formula; symmetry; case; method; remark; result
RuAl; Pm-3m; Si on Ru's site at the antiphase boundary on (110), with a shift of 1/2[1-11], after sliding sideways from the ideal structure; r2SCAN; "not checked against measurements; the reference site may not be converged"; segregation energy at the site closest to the fault plane (negative = bound) -0.143 eV
wurtzite AlN; -; (0001) film at +3% biaxial strain; r2SCAN+rVV10; this method missed its lab check; electromechanical coupling coefficient k_t² 15.2 %
a stack of Al2O3 on In-terminated InP(001); -; interface 2, the lower cation-terminated (001) face of InP against Al2O3; TASK; "one small model of the interface; the same calculation in HSE06 missed its lab check"; "valence-band offset between InP and amorphous Al2O3, positive when the InP VBM is higher 0.84 eV; conduction band offset, E_C(a-Al2O3) − E_C(InP) 3.49 eV"
thermal ALD of Ir on Ir(211) using CpIr(COD) and N2H4; -; doses: 10 Pa for 2 s then 100 Pa for 10 s, with 5 s purges, cod: 1,5-cyclooctadiene; a mean-field microkinetic model on rev-vdW-DF2 (worse than guessing on published processes); "this model missed its lab check; every site acts as a step edge in the model; the model has no sink for the precursor's carbon, so any that stays limits growth; self-limited growth"; net Ir GPC at 400 °C 1.5 atoms/nm²
gas-phase adduct of TaI5 with SiH3N(CH3)2 preceding ligand exchange to Ta(N(CH3)2)I4 and SiH3I; -; singlet; PW6B95-D3(BJ)//ωB97X-D3(BJ); not checked against measurements; H(298 K) − ΣH(free reactants, 298 K) -59.6 kJ mol⁻¹
tetragonal (P42/nmc) Hf0.5Zr0.5O2 with Sr on 6.25% of the cation sites and compensating vacancies on 3.12% of the O sites; -; clamped to the polar phase's (001) plane at -2% biaxial strain, in its own lowest orientation, one quasi-random Hf15Zr15Sr2O62 cell; PBEsol; "not checked against measurements; the tetragonal cell is distorted, and is tetragonal only on average"; mean electronic dielectric constant 5.22
melt-quenched amorphous InGaZnO4 (quench rate 270 K/ps); -; "In atom (bonded to 6 O; 3.75 Å from the defect) at an O vacancy (charge 0; the missing O was bonded to 2 In and 1 Ga; nearest metals In at 1.7 Å, In at 2.1 Å, Ga at 2.4 Å, Ga at 3.1 Å and Ga at 3.4 Å)"; r2SCAN; "such values missed their lab check, which had only other elements; a learned potential made the glass; the structure isn't a minimum in HSE06"; "nuclear quadrupole interaction constant C_Q(¹¹⁵In) 111 MHz; asymmetry parameter of the nuclear quadrupole interaction 0.60"
monoclinic HfO2; P21/c; F on O's site next to interstitial N, charge 0, on the O site with 3 Hf at 2.04 to 2.14 Å, atom: N with 1 O at 1.51 Å and 3 Hf at 2.10 to 2.15 Å, part of the defect; PBEsol ΔSCF on r2SCAN geometries; such values missed their lab check; N 1s core-level binding energy shift relative to substitutional N on the O site in charge state -1 2.21 eV
gas-phase reaction AlCl2(NHiPr) → AlHCl2 + HN=CMe2; -; -; PBE0-D3(BJ); not checked against measurements; "ΔrH(298 K) 176.3 kJ mol⁻¹; reaction entropy change at 298 K, 1 bar 175 J/(mol K)"
[Ag(C2H7NO)(H2O)]⁺(aq); -; "linear, singlet, ligand bound by 1 amine N, protonated at alcohol O; ligand, in any protonation state: ethanolamine"; B3LYP-D4/C-PCM with 12 explicit outer waters; -; "average Ag–N(amine) bond length 2.144 angstrom; mean Ag–O(water) bond distance 2.180 angstrom; number of hydrogen bonds donated to outer-sphere water molecules 5; H-bond count with outer waters (solute as acceptor) 2"
polar orthorhombic Hf0.5Zr0.5O2 (space group 29) with cation-site La at 6.25% and compensating O vacancies on 1.56% of the O sublattice; -; stress-free, one quasi-random Hf15Zr15La2O63 cell, lowest unconstrained path found for polarization reversal in 32 formula units; r2SCAN+rVV10; -; "average volume per cation in the transition-state structure 33.79 Å3; calculated band gap (at the transition state) 4.1 eV"
polar orthorhombic Hf0.5Zr0.5O2 (space group 29) with cation-site In at 12.5% and compensating O vacancies on 3.12% of the O sublattice; -; stress-free, one quasi-random Hf14Zr14In4O62 cell, single domain, axis 1 the long one and 3 along the polarization as counted from fluorite; r2SCAN+rVV10; "not checked against measurements; functionals disagree widely"; e33 -0.45 C m⁻²